DFT results

orthorhombic CdBeTe2 (#26) / r2SCAN+rVV10 / average on-site IFC (Cd) 86 N/m / average on-site IFC (Be) 88 N/m / average on-site IFC (Te) 120 N/m
rhombohedral KZn4Sb3O12 (#146) / r2SCAN meta-GGA / average on-site IFC (K) 44 N/m / average on-site IFC (Zn) 171 N/m / average on-site IFC (Sb) 583 N/m / average on-site IFC (O) 231 N/m
rhombohedral MoB2 / r2SCAN meta-GGA / average on-site IFC (Mo) 332 N/m / average on-site IFC (B) 263 N/m
orthorhombic YMgScS4 (#74) / r2SCAN meta-GGA / average on-site IFC (Y) 155 N/m / average on-site IFC (Mg) 90 N/m / average on-site IFC (Sc) 129 N/m / average on-site IFC (S) 114 N/m
rhombohedral MnZr4(PO4)6 (#148) / r2SCAN+U / average on-site IFC (Mn) 84 N/m / average on-site IFC (Zr) 410 N/m / average on-site IFC (P) 1015 N/m / average on-site IFC (O) 351 N/m
trigonal RbGaPH (#156) / r2SCAN meta-GGA / average on-site IFC (Rb) 36 N/m / average on-site IFC (Ga) 168 N/m / average on-site IFC (P) 146 N/m / average on-site IFC (H) 75 N/m
Ni2MnGeO6 (R3) / r2SCAN+U / average on-site IFC (Ni) 236 N/m / average on-site IFC (Mn) 411 N/m / average on-site IFC (Ge) 358 N/m / average on-site IFC (O) 238 N/m
orthorhombic K2GdF5 (#62) / r2SCAN meta-GGA / average on-site IFC (K) 48 N/m / average on-site IFC (Gd) 282 N/m / average on-site IFC (F) 80 N/m
orthorhombic Sr2BiVO6 (#36) / r2SCAN meta-GGA / average on-site IFC (Sr) 117 N/m / average on-site IFC (Bi) 241 N/m / average on-site IFC (V) 812 N/m / average on-site IFC (O) 196 N/m
Cs3Ir2H9 (P63/mmc) / r2SCAN meta-GGA / average on-site IFC (Cs) 27 N/m / average on-site IFC (Ir) 484 N/m / average on-site IFC (H) 94 N/m
monoclinic Co(NO3)2·2H2O (#14) / r2SCAN+U+rVV10 / average on-site IFC (Co) 196 N/m / average on-site IFC (N) 935 N/m / average on-site IFC (H) 277 N/m / average on-site IFC (O) 442 N/m
cubic VIrGe (#216) / r2SCAN meta-GGA / average on-site IFC (V) 211 N/m / average on-site IFC (Ir) 277 N/m / average on-site IFC (Ge) 184 N/m
triclinic CuSbO3F (#2) / r2SCAN meta-GGA / average on-site IFC (Cu) 231 N/m / average on-site IFC (Sb) 535 N/m / average on-site IFC (O) 249 N/m / average on-site IFC (F) 113 N/m
MgCd3O4 (Pmmm) / r2SCAN meta-GGA / average on-site IFC (Mg) 98 N/m / average on-site IFC (Cd) 152 N/m / average on-site IFC (O) 122 N/m
monoclinic ordered ZrSe1.5S1.5 (#6) / r2SCAN+rVV10 / average on-site IFC (Zr) 222 N/m / average on-site IFC (Se) 136 N/m / average on-site IFC (S) 147 N/m
ScIn2AlO6 (R3) / r2SCAN meta-GGA / average on-site IFC (Sc) 265 N/m / average on-site IFC (In) 269 N/m / average on-site IFC (Al) 262 N/m / average on-site IFC (O) 209 N/m